{"compound": "NaVOF4·H2O", "space_group": "Pna21", "method": "r²SCAN", "V NQCC (absolute value) [MHz]": 2.27, "frequency of the uppermost V NQR line [MHz]": 0.483}